Ba2PbTiO6 [Fm-3m] ((001)-plane biaxial strain: +3%, cell clamped out of plane) was studied in HSE06, where its theoretical minimum direct band gap equals 2.406 eV. Within HSE06, KAu2P [I-42d] ((001)-plane biaxial strain: +1.5%, cell clamped out of plane) (remark: doubtful) is found to have a theoretical minimum direct band gap of 1.643 eV, a hole effective mass (harmonic mean over directions) of 0.425 m_e, a strain energy of 2.274 meV atom⁻¹ and a mean in-plane normal stress in the tension-positive convention of 0.768 GPa. ZnTiF6 [Fm-3m] (pressurized to 16 GPa) was studied in LC-ωPBE, where its theoretical minimum direct band gap equals 12.02 eV. α-NbO2 ((001)-plane biaxial strain: +1%, cell clamped out of plane) was studied in HSE06, where its theoretical minimum direct band gap equals 1.602 eV, its strain energy equals 3.644 meV atom⁻¹ and its mean in-plane normal stress in the tension-positive convention equals 4.975 GPa. Within LDA, C5H5NO3 [Pnma] is found to have a theoretical minimum direct band gap of 3.896 eV. Within TPSSh, C22H17N [C2] (at 2 GPa) is found to have a theoretical minimum direct band gap of 3.490 eV. Within rVV10, C4H6O2Te2 [P-1] is found to have a theoretical minimum direct band gap of 0.943 eV. PbZn2O3 [Immm] (at 10 GPa) was studied in r2SCAN+D3(BJ), where its theoretical minimum direct band gap equals 2.260 eV. Within LDA, Cd2Zn3Se5 [I-4m2] (+3.6% (001) biaxial strain) is found to have a theoretical minimum direct band gap of 0.595 eV. C5H13Cl3N2Zn [P2_1] (pressurized to 8 GPa) was studied in DD-PBE0, where its theoretical minimum direct band gap equals 8.653 eV. Within r2SCAN+rVV10, SbSe2 [C2/m] (starting from the C2/m structure) is found to have a theoretical minimum direct band gap of 0.959 eV. Within HSE06+D3(BJ), PdGeS4 [P2/m] is found to have a theoretical minimum direct band gap of 1.530 eV. GeBi2Sb2Te7 [P-3m1] (uniaxial [11-20] strain of -1.5%) was studied in LDA, where its theoretical minimum direct band gap equals 0.198 eV. Within HSE06, Cd3Zn2Se3TeS [Cm] is found to have a theoretical minimum direct band gap of 1.324 eV. KCaSbBr2Cl4 [C2] was studied in PBEsol, where its theoretical minimum direct band gap equals 3.279 eV. Within sX-LDA, CsKLaBiSe4 [P2/m] is found to have a theoretical minimum direct band gap of 2.221 eV.